First-principles data

At the r2SCAN-D4//ωB97X-D3(BJ) level, bond scission in a free ZnCl(O2CH) molecule to form ZnCl and O2CH (remark: not checked against measurements) shows a bond dissociation energy at 0 K of 4.10 eV.

According to transition-state theory on ωB97M-V//PBE0-D3(BJ), the gas-phase reaction VCp2 + H2O → VCp(OH) + CpH (remark: not checked against measurements; the saddle lies below the separated products; the barrier from the reactants' complex may be much higher) has a log10 of the rate per molecule in s⁻¹ under 100 Pa of the co-reactant (200 °C) of -8.7, a log10 of the rate per molecule in s⁻¹ under 100 Pa of the co-reactant (300 °C) of -6.5 and a log10 of the rate per molecule in s⁻¹ under 100 Pa of the co-reactant (400 °C) of -4.9.

At the DD-r2SCAN level, Sb on N's site in wurtzite GaN (P63mc) (net spin 1 μB at charge +1 and 0 μB at charge 0) (remark: such barriers missed their lab check, and real ones can be far lower) shows a classical capture barrier from the configuration-coordinate curves (electron capture at charge +1) of 1.57 eV, a Marcus capture barrier (electron capture at charge +1) of 1.98 eV and a Marcus capture barrier (hole capture at charge 0) of 0.22 eV.

According to r2SCAN with semicore states, a Ga atom (bonded to 4 O at 1.76 to 1.93 Å) in InGaZnO4 in a low-density amorphous state at 5.53 g/cm³ (defect-free, melt-quenched sample 7) (remark: such values missed their lab check; a learned potential made the glass) has a quadrupole coupling C_Q of ⁷¹Ga of -29.8 MHz.

According to r2SCAN+rVV10, the reaction O-H* + SiH3(NiPr2) → O-SiH3* + HNiPr2 (first ligand exchange) on amorphous SiO2 with 4.1 OH per nm² (1.45 nm² cell) (remark: one patch of a glass that a learned potential made; the reference surface relaxed to a lower form) has a length of the new Si-O bond in the product of 1.66 Å.

According to transition-state theory on RPBE with r2SCAN+rVV10's prefactor, a single W adatom on Ta(110) with Al in a quarter of its top layer (remark: not checked against measurements; the added element's arrangement is assumed) has a rate per path of hopping in the easiest direction (25 °C) of 3.6e-12 s⁻¹, a rate per path of hopping in the easiest direction (100 °C) of 2.4e-07 s⁻¹, a rate per path of hopping in the easiest direction (250 °C) of 0.078 s⁻¹ and a rate per path of hopping in the easiest direction (400 °C) of 88 s⁻¹.

According to harmonic transition-state theory on r2SCAN+rVV10//rev-vdW-DF2, the reaction CH* → C* + H* on Ru(10-15) (remark: the same calculation in rev-vdW-DF2 missed its lab check on barriers) has a log10 of the forward rate constant in s⁻¹ (200 °C) of 5.0, a log10 of the forward rate constant in s⁻¹ (300 °C) of 6.5, a log10 of the forward rate constant in s⁻¹ (400 °C) of 7.5 and a log10 of the backward rate constant in s⁻¹ (300 °C, per site at unit coverages) of 4.9.

At the r2SCAN+rVV10 level, tetragonal (P42/nmc) Hf0.5Zr0.5O2 with Ga on 6.25% of the cation sites and compensating vacancies on 1.56% of the O sites (clamped to the polar phase's (111) plane at +2% biaxial strain, in its own lowest orientation, one quasi-random Hf15Zr15Ga2O63 cell) (remark: this method missed its lab check; the tetragonal cell is distorted, and is tetragonal only on average) shows an energy relative to the polar Pca21 film of 3.9 meV per formula unit.

According to r2SCAN on r2SCAN+rVV10 geometries, a surface Si atom (bonded to H and 3 Si, and to Ru of the adsorbate; 0.2 Å below the adsorbate-free surface's top heavy atom) beside the adsorbed product of the step Si-H* + Ru(EtCp)(dmpd) → Si-Ru(EtCp)* + Hdmpd (dmpd = 2,4-dimethylpentadienyl) on silicon (100) surface in the 2×1 reconstruction with one hydrogen atom bonded to each dimer atom (surface concentration Γ = 0.85 nm⁻²) (remark: the product may have lower forms) has a Bader charge of Si (ground state) of 0.21 e and a Bader charge of Si (with the core hole, counting its charge) of -1.04 e.

At the LAK on r2SCAN geometries level, InGaZnO4 (R3m) with Al on 4% of the Zn sites (4.9×10²⁰ cm⁻³) (crystal with Ga and Zn in separate layers, periodic array of neutral dopants, at the undoped r2SCAN lattice, no spin-orbit coupling) (remark: not checked against measurements) shows a Fermi level above the conduction band edge (undoped host with as many electrons in rigid bands) of 0.762 eV and a density of states at the Fermi level (undoped host with as many electrons in rigid bands) of 1.2e+21 per eV per cm³.

At the ωB97M-V/SMD//B3LYP-D4 with no outer waters level, the neutral complex [Ca(SO4)(H2O)5] in water (distorted pentagonal bipyramidal, singlet, ligand bound by 2 sulfuryl O; ligand, in any protonation state: sulfate) shows a Wiberg bond order from Ca to the ligand's sulfuryl O of 0.06, a lowest Wiberg bond order from Ca to water of 0.06 and a highest Wiberg bond order from Ca to water of 0.07.

At the r2SCAN-D4//ωB97X-D3(BJ) level, the vapor-phase dissociation of [NbF5]2 to two NbF5 molecules (remark: not checked against measurements) shows a bond dissociation energy at 0 K of 0.94 eV.